When migration of the antimony interstitial in vanadium aluminum carbide (V2AlC) in P6_3/mmc, No. 194 is calculated with r2SCAN, the magnetic moment of Sb in the lowest-energy state is 0 μB, the relaxation volume in the lowest-energy state is 20.9 Å³, the nearest antimony-vanadium separation in the lowest-energy state is 2.71 Å and the nearest antimony-aluminum separation in the lowest-energy state is 2.96 Å. We ran r2SCAN on substitutional S on the C site at the Si-core 90° Shockley partial in silicon carbide (SiC) in F-43m, No. 216 (Burgers vector 1/6⟨112⟩, line along ⟨110⟩, glide plane (111), core structure: glide set, with the double-period reconstruction, one defect per 12.3 Å of line) (remark: this method missed its lab check in Si) and found that its binding energy to the dislocation (positive = attractive) at a Fermi level 0.52 eV above the VBM is 1.25 eV and its binding energy to the dislocation (positive = attractive) at a Fermi level 1.72 eV above the VBM is 1.25 eV. We ran r2SCAN molecular dynamics on the recoil ejection of O from the surface of pristine (-111) facet of m-HfO2 (O atom 1.94 Å below the topmost atom, with 4 O-Hf bonds to the surface, recoil along the outward surface normal, 1.31 nm² cell, 0 K) (remark: not checked against measurements) and found that its threshold energy for recoil ejection is 13.2 eV and its recoil threshold energy normalised by the frozen-atom removal energy is 1.38. We ran rev-vdW-DF2 on the reaction CH3CH* → CH3* + CH* on Mo/Si-terminated tetragonal MoSi2(110) (remark: this method missed its lab check) and found that its activation energy from the adsorbed reactant is 0.89 eV. We ran PBEsol on the band of the antisymmetric N-H stretch of weakly hydrogen-bonded NH2 bonded to Si (3 modes per cell) at the reacting site before the step N-H* + Ru(EtCp)(dmpd) → N-Ru(EtCp)* + Hdmpd (dmpd = 2,4-dimethylpentadienyl) on β-Si3N4(0001) functionalized with NH2 at 6.0/nm² and NH at 6.0/nm² (1.5 nm² supercell) and found that its bond length averaged over the stretching bonds is 1.023 Å. When a pair made of a substitutional carbon dopant and a substitutional zinc dopant (CSi–ZnSi) in diamond cubic silicon (most stable configuration of each charge state) is calculated with HSE06, the CTL (-1/-2) referenced to the valence band edge, cell volume changed hydrostatically by -1.5% is 0.661 eV, the CTL (-1/-2) referenced to the valence band edge, cell volume changed hydrostatically by +1.5% is 0.675 eV, the Ev-referenced -1/-2 charge-state transition energy at -2% biaxial strain in the (001) plane, most favourable orientation is 0.669 eV, the Ev-referenced -1/-2 charge-state transition energy at +2% biaxial strain in the (001) plane, most favourable orientation is 0.591 eV, the defect level E(-1/-2) − Ev in the most stable orientation, uniaxially stressed along [110] to -1% strain is 0.656 eV and the defect level E(-1/-2) − Ev in the most stable orientation, uniaxially stressed along [110] to +1% strain is 0.649 eV. When rhodium replacing aluminum (RhAl) in luzonite Ga0.75Al0.25As (alloy with ordered site occupancies) is calculated with HSE06 (remark: less sure for a partly filled d or f shell; a charge may not be stable), the (2−/−) charge transition level above the VBM is 1.63 eV and the (2−/−) charge transition level below the CBM is 0.04 eV. When a pair made of silver replacing zinc and gallium replacing zinc (AgZn–GaZn) in zincite (zinc oxide) (charge +1, spin 1/2, about C1 symmetry, nucleus: O with 3 Zn at 1.97 to 1.99 Å and 1 Ag at 2.15 Å, 2.15 Å from the atom with the most spin) is calculated with PBEsol on HSE06 geometries, the isotropic ¹⁷O hyperfine constant A_iso is -33.9 MHz, the anisotropic ¹⁷O hyperfine coupling constant b (A∥ = a + 2b) is -27.7 MHz, the ¹⁷O nuclear quadrupole coupling e²Qq/h is -2.65 MHz and the integrated spin magnetization in the atom's Voronoi volume is 0.175 electrons. When the reaction YBr2* + F* + HBr(g) → YBr3* + HF(g) at a top Y atom (originally bonded to 8 F) on YF3(010) (surface unit cell of 1.66 nm²) is calculated with RPBE//r2SCAN+rVV10 (remark: not checked against measurements), the energy change on ligand uptake is 0.42 eV. We ran r2SCAN+rVV10 on polar orthorhombic (Pca21) ZrO2 with Mg on 6.25% of the cation sites and W on 6.25% of the cation sites (stress-free, one quasi-random Zr28Mg2W2O64 cell, uniform polarization reversal through the tetragonal structure) (remark: not checked against measurements) and found that its switching barrier Eb is 31.1 meV per formula unit, its energy of the polarization-reversed state with respect to the starting state, for a fixed dopant arrangement is -2.2 meV per formula unit and its spontaneous polarisation along c, taken as half the switched charge is 52.7 μC/cm². When the gas-phase ion-pair formation e⁻ + La(NMe2)3 → La(NMe2)2⁺ + NMe2⁻ + e⁻ is calculated with r2SCAN-D4//ωB97X-D3(BJ) (remark: not checked against measurements), the minimum energy thermochemically required for the reaction at 0 K is 7.35 eV. When silver replacing yttrium (AgY) in Al3N4Y in Cm, No. 8 (alloy with ordered site occupancies) is calculated with DD-RSH-CAM (remark: less sure for a partly filled d or f shell), the (0/2+) charge transition level above the VBM is 1.43 eV, the (0/2+) charge transition level below the CBM is 2.83 eV, the (−/0) charge transition level above the VBM is 1.90 eV, the (−/0) charge transition level below the CBM is 2.36 eV, the (2−/−) charge transition level above the VBM is 2.52 eV and the (2−/−) charge transition level below the CBM is 1.73 eV. When the reaction SiH2Cl2* → SiHCl2* + H* on Si-terminated IrSi(011) (axes b < a < c) precovered with 2.5 CH2CHCH2 per nm² (1.57 nm² cell) is calculated with r2SCAN+rVV10//rev-vdW-DF2 (remark: not checked against measurements), the ΔEr (each adsorbed species calculated separately) is -1.81 eV. When the CH3CO* → CH3C* + O* step on a η2-CuAl(001) slab with Al/Cu termination, Miller indices referred to axes b < c < a is calculated with RPBE//rev-vdW-DF2, the activation energy from the adsorbed reactant is 0.98 eV. We ran r2SCAN+rVV10 on antipolar orthorhombic (Pbca) HfO2 with Ce on 12.5% of the cation sites (clamped to the polar phase's (001) plane at 0% biaxial strain, in its own lowest orientation, one quasi-random Hf28Ce4O64 cell) and found that its effective coordination of Ce atoms is 6.8, its average bond length lav of Ce is 2.268 Å, its effective coordination of Hf atoms is 6.8, its average bond length lav of Hf is 2.142 Å, its effective coordination of O atoms is 3.4 and its average bond length lav of O is 2.151 Å. We ran PBEsol on HSE06 geometries on a substitutional ruthenium dopant (RuC) in diamond (carbon) (defect charge +1, total spin 1/2, point symmetry close to D2d) (remark: another electronic state than HSE06's; not a gapped ground state in this method) and found that its N↑ − N↓ summed over all C atoms is 0.69 electrons and its N↑ − N↓ summed over all Ru atoms is 0.31 electrons.